ωB97M-V//ωB97X-D3(BJ) predicts that gaseous In(SiH3)2 (name: bis(silyl)indium) has an In 5p contribution to the hole orbital after ionisation without geometry relaxation of 50 %, an In 5s contribution to the hole orbital after ionisation without geometry relaxation of 16 %, a Si 3p contribution to the hole orbital after ionisation without geometry relaxation of 14 %, a H 1s contribution to the hole orbital after ionisation without geometry relaxation of 8 %, a hole-orbital weight outside the occupied free-atom shells (vertical ionization) of 9 % and an rms radius of the orbital vacated by ionization without geometry relaxation of 2.2 Å. r2SCAN-D4//ωB97X-D3(BJ) predicts that dissociative electron ionisation of an isolated Co(CO)(NO)(OH$_2$) molecule into Co(CO)(NO)⁺, neutral H$_2$O and 2 outgoing electrons (remark: not checked against measurements) has an E$_{th}$ (thermochemical, 0 K) of 8.71 eV. r2SCAN ΔSCF on r2SCAN+rVV10 geometries predicts that a surface Al atom (bonded to 6 Ni and 4 Al, and to W of the adsorbate; 0.1 Å above the adsorbate-free surface's top heavy atom) beside reacted W(CO)6 (split into C5O5W (on Al and Ni) and CO (on Ni)) on bare NiAl(110) (coverage 1.08 per nm²) (remark: its lab check passed, but had no case like this; its calibration, in a metal, may not carry over; other products may be lower) has an Al 2p3/2 core-level binding energy relative to E$_F$ (calibrated against one experimental peak) of 72.38 eV. LAK on r2SCAN geometries gives an O atom (bonded to 4 In; 2.91 Å from the defect) at an O vacancy holding one H (charge +1; as H on metal; the missing O was bonded to 1 In and 3 Zn; nearest metals Zn at 2.0 Å, Zn at 2.1 Å, Zn at 2.4 Å, In at 2.5 Å and In at 3.0 Å) in amorphous In-Ga-Zn oxide (In:Ga:Zn = 3:1:1) (remark: such values missed their lab check; a learned potential made the glass) a ¹⁷O C_Q of 2.97 MHz. r2SCAN+rVV10 gives the (111) surface of cubic bixbyite Y$_2$O$_3$, initially clean, after substitution of 2 Cl for each of 4.6 O atoms per nm² (simulation cell with a 1.94 nm² cross-section parallel to the surface) (remark: a rebuilt layer, which a real surface needn't reach) a mean Bader charge of added Cl bonded to 3 Y of -0.76 e and an average Cl-Y distance for added Cl with 3 bonded Y neighbors of 2.800 Å. transition-state theory on HSE06-D3(BJ)//r2SCAN+rVV10 with a ωB97M-V cluster correction gives the etch step (*Si)2(*SiH)CH + HCl(g) → (*Si)(*SiH)CH2 + *SiCl (HCl breaking the C-Si back bond; C in place of the reacting Si atom) on Si(100)-(2×1), with one H on each dimer atom (1.18 nm² cell) (remark: r2SCAN+rVV10 missed its lab check on barriers) a log10 of the reaction rate per free site in s⁻¹ from the gas phase at 1 Torr and 25 °C of -17.1, a log10 of the reaction rate per free site in s⁻¹ from the gas phase at 1 Torr and 250 °C of -8.5, a log10 of the reaction rate per free site in s⁻¹ from the gas phase at 1 Torr and 600 °C of -3.8, a decadic logarithm of the barrier-crossing rate constant in s⁻¹ from the adsorbed state at 25 °C of -11.3 and a decadic logarithm of the barrier-crossing rate constant in s⁻¹ from the adsorbed state at 250 °C of -1.3. rev-vdW-DF2 gives the band of the antisymmetric Si-N stretch of N bonded to two C and Si (one mode per cell) at the reacting site after the step N-H* + SiMe2(NMe2)2 → N-SiMe(NMe2)2* + CH4 on β-Si3N4(0001) with 6.0 NH2 and 6.0 NH per nm² (1.5 nm² cell) (remark: such values missed their lab check in r2SCAN+rVV10; the product may have lower forms) a harmonic frequency ω of 655 cm^-1. rev-vdW-DF2//r2SCAN+rVV10 gives the reaction HfCl4 → HfCl3* + Cl* (dissociative adsorption) on clean amorphous Al$_2$O$_3$ surface (calculated in a cell of 1.11 square nanometers) (remark: not checked against measurements; one patch of a glass that a learned potential made) an E$_{ads}$ before reaction (negative = bound) of -2.85 eV and an E(product) − E(separated reactants) of -2.99 eV. PBEsol gives a single Cu adatom on two layers of pseudomorphic Co on Cu(111) (remark: the same calculation in r2SCAN+rVV10 missed its lab check on metal adatoms; the added element's arrangement is assumed) an adatom binding energy relative to the free atom (negative = bound) of -3.367 eV. r2SCAN predicts that an In atom (bonded to 6 O; 3.95 Å from the defect) at an O vacancy holding one H (charge +1; as H on metal; the missing O was bonded to 3 In; nearest metals In at 2.1 Å, In at 2.3 Å, In at 3.1 Å, In at 3.7 Å and In at 3.9 Å) in amorphous In$_2$O$_3$ (a-In$_2$O$_3$) (remark: such values missed their lab check, which had only other elements; a learned potential made the glass; includes a lasting rearrangement of the glass) has a nuclear quadrupole interaction constant C_Q(¹¹⁵In) of -325 MHz and an EFG asymmetry parameter η of 0.40. r2SCAN+rVV10//rev-vdW-DF2 gives atomic Si adsorbed on Si-terminated C54-TiSi2(111) (remark: the same calculation in rev-vdW-DF2 missed its lab check; the surface itself rearranges) a ΔE$_{form}$ (ref. SiH$_4$(g) and H$_2$(g)) of 0.12 eV. transition-state theory on r2SCAN+rVV10 predicts that the reaction Ta-O + NH3 → Ta-NH2 + H-O of one molecule with one Ta-O bond in amorphous Ta2O5 (at one 2.04 Å bond picked for a low transition state, with the attacked Ta bonded to 6 O, and the leaving O to 2 Ta at an angle of 110° to the bond) (remark: not checked against measurements; a learned potential made the glass; other bonds change too; includes the molecule's move from another atom, where it may react more easily; the attacked bond doesn't fully break; no tunnelling or back reaction) has a pre-exponential factor including the ZPE term at 25 °C (log10 of the value in s⁻¹) of 14.3, a pre-exponential factor including the ZPE term at 400 °C (log10 of the value in s⁻¹) of 13.8 and a pre-exponential factor including the ZPE term at 900 °C (log10 of the value in s⁻¹) of 13.7. r2SCAN gives near-interface oxygen vacancy in a-SiO$_2$/a-InGaZnO$_4$, structural model 2 (5.4 Å into the amorphous SiO2 from interface 1, total charge 0, reaction: Si-Si + a free H atom → Si• + H-Si, or a bridge of H) (remark: one path at one site in one model; the start was held apart, and is no minimum; a doubtful saddle; no saddle lies above both ends; only H's modes are counted; not checked against measurements) a ΔE$_{ZPE}$‡ (forward, H) of 0.000 eV, a zero-point energy correction to the forward activation energy, with deuterium of 0.000 eV, a zero-point vibrational energy correction to the reverse activation barrier, ordinary hydrogen (¹H) of -0.188 eV, a ZPVE correction to the reverse reaction barrier with D of -0.133 eV, a zero-point energy of the products minus that of the reactants, with hydrogen of 0.188 eV and a zero-point energy contribution to ΔE of reaction, with deuterium of 0.133 eV. LAK on r2SCAN geometries predicts that an H atom (neighbours In at 1.79 Å (which has 5 O), In at 2.18 Å (5 O); nearest O at 2.76 and 2.79 Å) at an O vacancy holding two H (charge +2; as one H on metal and a hydroxyl; the missing O was bonded to 3 In and 1 Zn; nearest metals In at 2.0 Å, In at 2.3 Å, In at 2.4 Å, Zn at 2.4 Å and Zn at 3.0 Å) in amorphous InGaZnO4 (remark: such values missed their lab check, which had only other elements; a learned potential made the glass) has a ²H quadrupolar coupling constant (C_Q) of 0.059 MHz and an EFG asymmetry parameter η of 0.08. LDA predicts that polar orthorhombic Hf$_{0.5}$Zr$_{0.5}$O$_2$ (space group 29) with a cation-site Ge fraction of 6.25% (coherently strained (001) film, +2% biaxial, disorder represented by one Hf$_{15}$Zr$_{15}$Ge$_2$O$_{64}$ quasirandom cell, single ferroelectric domain, 1-axis long, 3-axis parallel to the fluorite-referenced polarization) (remark: not checked against measurements) has an effective piezoelectric coefficient d$_{33}$,f of a clamped film along the film normal of -6.41 pm/V. ωB97X-D3(BJ) gives gaseous AuMe(C2H4)⁻ (doublet, anion of: (ethylene)(methyl)gold) a Hirshfeld charge on Au of 0.00 e, a sum of Hirshfeld atomic charges over the CH3 ligand of -0.44 e, a net charge on the bound ethylene molecule from Hirshfeld population analysis of -0.56 e, an Au Hirshfeld spin population of 0.11, a CH3 spin population (Hirshfeld) of 0.04 and a Hirshfeld spin population on the ethylene ligand of 0.85. r2SCAN on r2SCAN+rVV10 geometries gives the reaction Si-Si + NH3 → Si-NH2 + H-Si of one molecule with one Si-Si bond in silicon (amorphous, hydrogenated, 10 at.% H, cell formula H$_{12}$Si$_{108}$) (at one 2.48 Å bond picked for a low transition state, with the attacked Si bonded to 1 H and 3 Si, and the leaving Si to 4 Si at angles of 101°, 118° and 126° to the bond) (remark: not checked against measurements; a learned potential made the glass; other bonds change too; some cells of the glass have a lower form) a reactant complex energy with respect to the isolated molecule and the empty glass of -0.90 eV. transition-state theory on r2SCAN+rVV10 gives the reaction Hf(OtBu)4 → C16H35HfO4* + H* (by C-H scission; Hf(OtBu)4 = tetrakis(tert-butoxo)hafnium) at a full inhibitor layer of trimethoxy(propyl)silane (bound by Si(nPr)(OMe)3 → SiC6H15O3* + ½ H2; 1.9 per nm²), less one molecule per cell, on bare Ru(0001) (1.57 nm² cell, gas at 10 Pa) (remark: not checked against measurements; with estimated vibrations) an activation energy for reaction out of the adsorbed state from the Arrhenius equation at 250 °C of 0.43 eV, a log10 of the first-order pre-exponential factor for reaction of the adsorbed species in s⁻¹ at 250 °C of 11.4, a log10 k$_{fwd}$ (k$_{fwd}$ in s⁻¹, adsorbed reactant) at 250 °C of 7.2, a log10 of the reverse rate constant in s⁻¹ at 250 °C of 3.1 and a log10 of the reaction probability per impingement at T = 250 °C of -2.5. PBE0-D3(BJ)//ωB97X-D3(BJ) gives the gas-phase ion-pair formation e⁻ + GeHMe2 → GeMe2⁺ + H⁻ + e⁻ (remark: not checked against measurements) an E$_{th}$ (thermochemical, 0 K) of 9.45 eV. PBEsol gives wurtzite AlN alloyed with Ga at 83.3% of the cation sites (zero stress, one Ga$_{40}$Al$_8$N$_{48}$ SQS supercell, coherent switching path through the planar layered-hexagonal structure) a spontaneous polarization P$_s$ (half the switched charge along c) of 134.3 μC cm⁻². r2SCAN-D4//ωB97X-D3(BJ) predicts that the reactant complex of the gas-phase reaction Al(CH3CH(CH3)O)(CH3)2 + Si(OH)(OSiH3)3 → Al(OSi(OSiH3)3)(CH3)2 + CH3CH(CH3)OH (singlet; second reactant: a molecular model of a lone silanol; surface modeled: silica) (remark: not checked against measurements) has an enthalpy relative to the separated reactants at 298 K of -96.7 kJ mol⁻¹. r2SCAN with HSE06 band edges + a polaron self-interaction correction gives an indium-for-silicon substitution (In$_{Si}$) in zircon-type HfSiO$_4$ (remark: the host's gap may be too narrow; the carriers probably lie mostly on the host's atoms; this method missed its lab check) a (0/-) charge transition level above the VBM of 1.37 eV and a (0/-) charge transition level below the CBM of 5.88 eV. HSE06 gives a germanium-for-silicon substitution (Ge$_{Si}$) in alpha-quartz SiO$_2$ (total magnetic moment 0 μB for q = 0 and 1 μB for q = -1) (remark: the same atoms are lower as another defect) a (0/-) charge transition level above the VBM of 7.22 eV and a (0/-) charge transition level below the CBM of 0.60 eV. r2SCAN + Landauer transport predicts that the Σ17 (410)[001] symmetric tilt grain boundary in CsCl-type RuAl (remark: this method missed its lab check on pure metals' clean boundaries; a lower structure may exist) has a spin-resolved specific resistance (spin up) of 2.06 fΩ m² and a specific resistance of the spin-down channel of 2.12 fΩ m². binary-encounter-Bethe (BEB) theory on Hartree-Fock orbitals with an ωB97M-V threshold predicts that gaseous ZrCl2(NMe2) (name: dichloro(dimethylamido)zirconium) (remark: not checked against measurements; Hartree-Fock's electronic state may differ from DFT's) has a total electron-impact ionization cross section at 8 eV of 0.176 Å², a total electron-impact ionization cross section at 10 eV of 0.503 Å², a total electron-impact ionization cross section at 12 eV of 0.981 Å², a total electron-impact ionization cross section at 15 eV of 2.87 Å², a total electron-impact ionization cross section at 20 eV of 6.95 Å² and a total electron-impact ionization cross section at 30 eV of 12.5 Å². B2GP-PLYP-D3(BJ)//ωB97X-D3(BJ) predicts that the gas-phase dissociative ionization e⁻ + Si(nBu)Cl3 → Si(nBu)Cl2⁺ + Cl + 2 e⁻ (remark: not checked against measurements) has an E$_{th}$ (thermochemical, 0 K) of 11.49 eV. PBEsol gives La$_3$Os in Pnma, no. 62 (at the r2SCAN equilibrium geometry, lattice constants ordered c < a < b) a G/A (ballistic) across (001) of 0.233 ×10¹⁵ S/m², a G/A (ballistic) across (100) of 0.224 ×10¹⁵ S/m², a G/A (ballistic) across (010) of 0.258 ×10¹⁵ S/m², a G/A (ballistic) across (110) of 0.243 ×10¹⁵ S/m², a G/A (ballistic) across (101) of 0.242 ×10¹⁵ S/m² and a G/A (ballistic) across (011) of 0.252 ×10¹⁵ S/m². r2SCAN+rVV10 gives the 6-cation-layer unsupported (001) slab of anatase TiO$_2$ (space group I41/amd) (2×2 cell, with 1 × (O replaced by 2 F) on each face per 57 Å² cell) (remark: not checked against measurements) an interlayer separation Δz between cation planes 1 and 2 (plane 1 at the surface, two-face average) of 2.344 Å, an interlayer separation Δz between cation planes 2 and 3 (plane 1 at the surface, two-face average) of 2.388 Å and an interlayer separation Δz between cation planes 3 and 4 (plane 1 at the surface, two-face average) of 2.381 Å. r2SCAN gives P on O's site in monoclinic HfO2 in P21/c (in its lowest form at each charge) (remark: not checked against measurements) an algebraically smallest eigenvalue of P$_{ij}$, the elastic dipole tensor, in the +1 charge state with E$_F$ at the valence-band edge (positive if the crystal expands) of 4.1 eV, an intermediate principal double-force moment of the defect (elastic dipole, positive = expansive), charge +1, Fermi level at the top of the valence band of 12.3 eV and a maximum eigenvalue of the elastic dipole tensor P$_{ij}$ for q = +1 and E$_F$ = E$_{VBM}$ (positive = expansive) of 19.3 eV. r2SCAN on r2SCAN+rVV10 geometries predicts that intact adsorbed MoF6 on bare W(110) (coverage 0.88 per nm²) (remark: partly dissociated, with a bond stretched by over 18%; at best metastable, as a reacted form is lower) has a WF after adsorption of 5.92 eV. RPBE on rescaled rev-vdW-DF2 geometries predicts that I in place of one Ni atom 4.0 Å below the ferromagnetic Ni(111) surface (remark: the same calculation in rev-vdW-DF2 missed its lab check on pure metals) has an E$_{sub}$ (I from HI(g) − ½ H$_2$(g), Ni to FM bulk Ni) of 2.78 eV. r2SCAN+rVV10 predicts that a shorted capacitor of polar (Pca21) Hf0.5Zr0.5O2 (001) between Si-ended CoSi2(001) electrodes (8 cation planes thick, ordered alloy, fluorite-type CoSi2 strained to fit the film, abrupt single-domain model, polarization counted from cubic fluorite, at the interface that the polarization points away from) (remark: not checked against measurements; the electrode is strained by up to 5.1%) has an areal number density of film Hf to electrode Si contacts of 11.4 per nm², a shortest distance from a film hafnium atom to an electrode silicon atom of 3.20 Å and a mean contact distance d(Hf_film–Si_electrode) of 3.32 Å.